DFT (r2SCAN) run on InGaZnO4 quenched into the amorphous state at 3 K ps⁻¹, In atom (neighbours O at 2.06, 2.07, 2.17, 2.21 and 2.49 Å; nearest metal Zn at 3.09 Å; 2.6 Å from the defect) at an O vacancy (charge +1; the missing O was bonded to 2 In, 1 Ga and 1 Zn; nearest metals Ga at 1.5 Å, Zn at 2.0 Å, In at 2.1 Å, In at 2.6 Å and Zn at 3.3 Å) (remark: a learned potential made the glass; this form is never the stable one in HSE06) finished: s contribution to the local spin moment in the PAW sphere = 0.002 electrons, p component of the local spin magnetization in the PAW sphere = 0.000 electrons, d-orbital spin population in the atom's PAW sphere = 0.001 electrons
r2SCAN+rVV10//rev-vdW-DF2 run on the reaction MoO2Br2* + Si* → MoO2Br* + SiBr* on Mo(110) (remark: the same calculation in rev-vdW-DF2 missed its lab check; a lower path, on which other bonds change too, may exist) finished: barrier height from the separately adsorbed reactants = 1.26 eV
PBEsol ΔSCF on r2SCAN+rVV10 geometries run on dried a-SiO2 with strained, exposed Si atoms and 1.4 free OH groups per nm², Cl atom (bonded to Si of the surface) of reacted ZrCl4 (split into Cl3Zr (on O) and Cl (on Si)), surface coverage 0.69 nm⁻² (remark: not checked against measurements; one small patch, and a learned potential made the glass; the surface is metastable, as it has a lower form; other products may be lower) finished: Cl 2p3/2 binding energy shift relative to Cl bonded to Zr in gas-phase ZrCl4 = -0.05 eV
rev-vdW-DF2 run on 5-layer stack of InSe in AbbA BccB AbbA BccB AbbA stacking, bottom-up stacking notation, uppercase anions (remark: not checked against measurements) finished: calculated band gap = 0.5 eV